amorphous In-Ga-O with In:Ga = 1:5, Ga atom (bonded to 4 O; 3.36 Å from the defect) at an O vacancy (charge +2; the missing O was bonded to 3 Ga; nearest metals Ga at 2.0 Å, Ga at 2.0 Å, Ga at 2.3 Å, Ga at 2.8 Å and Ga at 3.0 Å) by DFT (r2SCAN) (remark: not checked against measurements; a learned potential made the glass; without the cell's charged background, about 0.2 eV higher per unit of positive charge; with the core hole its sign may differ) => initial-state gallium 1s core-electron binding energy minus its mean value in the film without defects 0.48 eV, initial-state Ga 1s core-level binding energy shift relative to the same atom in the defect-free structure 0.30 eV
amorphous Ga-Zn-O with Ga:Zn = 2:1, Ga atom (bonded to 4 O; 3.28 Å from the defect) at an O vacancy holding one H (charge +1; as H on metal; the missing O was bonded to 2 Ga and 2 Zn; nearest metals Ga at 1.7 Å, Ga at 2.2 Å, Zn at 2.5 Å, Zn at 2.5 Å and Zn at 2.9 Å) by DFT (r2SCAN) (remark: not checked against measurements; a learned potential made the glass; without the cell's charged background, about 0.2 eV higher per unit of positive charge; with the core hole its sign may differ) => initial-state gallium 1s core-electron binding energy minus its mean value in the film without defects -0.23 eV, initial-state Ga 1s core-level binding energy shift relative to the same atom in the defect-free structure 0.14 eV
amorphous Ga-Zn oxide (Ga:Zn = 5:1), Ga atom (bonded to 4 O and 1 H; to 5 O without the defect; 1.79 Å from the defect) at an O vacancy holding two H (charge +2; as one H on metal and a hydroxyl; the missing O was bonded to 3 Ga; nearest metals Ga at 1.9 Å, Ga at 2.0 Å, Ga at 2.1 Å, Zn at 3.0 Å and Ga at 3.1 Å) by DFT (r2SCAN) (remark: not checked against measurements; a learned potential made the glass; without the cell's charged background, about 0.2 eV higher per unit of positive charge; with the core hole its sign may differ) => initial-state gallium 1s core-electron binding energy minus its mean value in the film without defects 0.81 eV, initial-state Ga 1s core-level binding energy shift relative to the same atom in the defect-free structure 0.96 eV
amorphous In-Ga-Zn oxide (In:Ga:Zn = 3:2:1), Ga atom (bonded to 4 O; 3.23 Å from the defect) at interstitial H (charge -1; as H on metal; nearest metals Ga at 1.6 Å, Zn at 1.8 Å, Ga at 2.9 Å, Ga at 3.2 Å and In at 3.4 Å) by DFT (r2SCAN) (remark: not checked against measurements; a learned potential made the glass; usually not the lowest form at this charge; without the cell's charged background, about 0.2 eV higher per unit of positive charge; with the core hole its sign may differ) => initial-state gallium 1s core-electron binding energy minus its mean value in the film without defects -0.01 eV, initial-state Ga 1s core-level binding energy shift relative to the same atom in the defect-free structure -0.03 eV